According to r2SCAN+U, Ba2La3Cr3Ti2O15 (Cmmm) has an electrons per atom (filled shells, Ba 5p) of 5.9, a band centre from the valence band top (filled shells, Ba 5p) of -11.27 eV, an electrons per atom (filled shells, La 5d) of 1.1, a band centre from the valence band top (filled shells, La 5d) of -3.63 eV, an electrons per atom (filled shells, La 4f) of 0.2 and a band centre from the valence band top (filled shells, La 4f) of -2.56 eV.

At the DFT (r2SCAN) level, La1 Rh5 Sn2 (Immm, #71) shows an electrons per atom (filled shells, Sn 5s) of 1.3, a band centre from the Fermi level (filled shells, Sn 5s) of -8.13 eV, an electrons per atom (filled shells, Sn 5p) of 2.5 and a band centre from the Fermi level (filled shells, Sn 5p) of -3.57 eV.

According to r2SCAN+rVV10, Bi2 Cd1 Rb2 Sr1 (Pmc2_1, #26) has an electrons per atom (filled shells, Rb 4p) of 6.0, a band centre from the valence band top (filled shells, Rb 4p) of -12.62 eV, an electrons per atom (filled shells, Cd 4d) of 10, a band centre from the valence band top (filled shells, Cd 4d) of -8.72 eV, an electrons per atom (filled shells, Bi 6s) of 1.8 and a band centre from the valence band top (filled shells, Bi 6s) of -10.12 eV.

At the DFT (r2SCAN) level, Cr8 Fe1 S16 Zn3 (R3m, #160) shows an electrons per atom (filled shells, S 3p) of 4.8 and a band centre from the valence band top (filled shells, S 3p) of -3.66 eV.

According to r2SCAN+U+rVV10, K2BaMnBr6 (P21/c) has an electrons per atom (filled shells, K 3p) of 6.0, a band centre from the valence band top (filled shells, K 3p) of -12.18 eV, an electrons per atom (filled shells, Ba 5p) of 6.0, a band centre from the valence band top (filled shells, Ba 5p) of -11.46 eV, an electrons per atom (filled shells, Mn 3d) of 5.2 and a band centre from the valence band top (filled shells, Mn 3d) of -2.96 eV.

At the DFT (r2SCAN) level, Rh1 S8 Sn4 (R-3m, #166) shows an electrons per atom (filled shells, Rh 4d) of 8.0, a band centre from the Fermi level (filled shells, Rh 4d) of -2.96 eV, an electrons per atom (filled shells, Sn 5s) of 1.4, a band centre from the Fermi level (filled shells, Sn 5s) of -8.14 eV, an electrons per atom (filled shells, Sn 5p) of 1.9 and an electrons per atom (filled shells, S 3p) of 4.5.

According to r2SCAN+U+rVV10, Cu3Mg(OH)6Cl2 (P-3m1) has an electrons per atom (filled shells, Cl 3p) of 5.7 and a band centre from the valence band top (filled shells, Cl 3p) of -1.58 eV.

According to r2SCAN+rVV10, C24H30N4NiO2 (P-1, #2) has an electrons per atom (filled shells, N 2p) of 3.3, a band centre from the valence band top (filled shells, N 2p) of -5.51 eV, an electrons per atom (filled shells, H 1s) of 0.7, a band centre from the valence band top (filled shells, H 1s) of -6.22 eV, an electrons per atom (filled shells, Ni 3d) of 8.5 and a band centre from the valence band top (filled shells, Ni 3d) of -1.19 eV.

At the r2SCAN+U level, Ba2NiIr3O12 (C2/m) shows an electrons per atom (filled shells, O 2p) of 4.9 and a band centre from the Fermi level (filled shells, O 2p) of -3.72 eV.

At the DFT (r2SCAN) level, Co2 Ir2 Ni1 (P-1, #2) shows an electrons per atom (filled shells, Co 3d) of 7.7, a band centre from the Fermi level (filled shells, Co 3d) of -2.78 eV, an electrons per atom (filled shells, Ni 3d) of 8.8, a band centre from the Fermi level (filled shells, Ni 3d) of -2.29 eV, an electrons per atom (filled shells, Ir 5d) of 8.0 and a band centre from the Fermi level (filled shells, Ir 5d) of -3.82 eV.

According to DFT (r2SCAN), Al3 Nb12 Pt1 (Pmmm, #47) has an electrons per atom (filled shells, Nb 4d) of 4.3, a band centre from the Fermi level (filled shells, Nb 4d) of -1.96 eV, an electrons per atom (filled shells, Pt 5d) of 8.7, a band centre from the Fermi level (filled shells, Pt 5d) of -4.52 eV, an electrons per atom (filled shells, Al 3p) of 2.2 and a band centre from the Fermi level (filled shells, Al 3p) of -2.55 eV.

According to DFT (r2SCAN), Ge1 Pt2 Si1 Y1 (P4/nmm, #129) has an electrons per atom (filled shells, Y 4d) of 2.1, a band centre from the Fermi level (filled shells, Y 4d) of -2.83 eV, an electrons per atom (filled shells, Pt 5d) of 9.0, a band centre from the Fermi level (filled shells, Pt 5d) of -4.38 eV, an electrons per atom (filled shells, Ge 4s) of 1.4 and a band centre from the Fermi level (filled shells, Ge 4s) of -9.71 eV.

According to r2SCAN+rVV10, Bi1 Ge3 Te4 Y8 (R-3m, #166) has an electrons per atom (filled shells, Y 4d) of 2.0, an electrons per atom (filled shells, Ge 4s) of 1.4, a band centre from the Fermi level (filled shells, Ge 4s) of -8.19 eV, an electrons per atom (filled shells, Ge 4p) of 3.3, a band centre from the Fermi level (filled shells, Ge 4p) of -1.75 eV and an electrons per atom (filled shells, Bi 6s) of 1.5.

At the DFT (r2SCAN) level, Ag1 Si1 Tm1 (P-62m, #189) shows an electrons per atom (filled shells, Tm 5d) of 2.2, a band centre from the Fermi level (filled shells, Tm 5d) of -2.80 eV, an electrons per atom (filled shells, Ag 4d) of 9.7, a band centre from the Fermi level (filled shells, Ag 4d) of -5.54 eV, an electrons per atom (filled shells, Si 3p) of 3.3 and a band centre from the Fermi level (filled shells, Si 3p) of -2.75 eV.

At the DFT (r2SCAN) level, Ba1 La2 Zn3 (P4/mmm, #123) shows an electrons per atom (filled shells, Zn 3d) of 10 and a band centre from the Fermi level (filled shells, Zn 3d) of -7.19 eV.

At the DFT (r2SCAN) level, Ga4 In1 Mg1 (Immm, #71) shows an electrons per atom (filled shells, In 5s) of 1.3, a band centre from the Fermi level (filled shells, In 5s) of -4.23 eV, an electrons per atom (filled shells, In 5p) of 1.4, a band centre from the Fermi level (filled shells, In 5p) of -4.44 eV, an electrons per atom (filled shells, Ga 4s) of 1.2 and a band centre from the Fermi level (filled shells, Ga 4s) of -6.24 eV.